Simulation summary

amorphous In–Sn mixed oxide, In:Sn = 1:1 in at.% | HSE06 (remark: a learned potential made the glass; not checked against measurements) | share of the highest filled state on In: 3 % | share of the highest filled state on Sn: 1 % | share of the highest filled state on O: 96 %
a-In-Ga-Zn-O with an In:Ga:Zn atomic ratio of 2:1:2 | HSE06 (remark: a learned potential made the glass) | share of the highest filled state on In: 2 % | share of the highest filled state on Ga: 1 % | share of the highest filled state on Zn: 13 % | share of the highest filled state on O: 85 %
a-In-Hf-Zn-O with an In:Hf:Zn atomic ratio of 3:1:2 | HSE06 (remark: a learned potential made the glass; not checked against measurements) | share of the highest filled state on In: 3 % | share of the highest filled state on Hf: 1 % | share of the highest filled state on Zn: 7 % | share of the highest filled state on O: 89 %
amorphous In-Ga-Zn oxide (In:Ga:Zn = 2:3:1) | HSE06 (remark: a learned potential made the glass) | share of the highest filled state on In: 2 % | share of the highest filled state on Ga: 2 % | share of the highest filled state on Zn: 7 % | share of the highest filled state on O: 89 %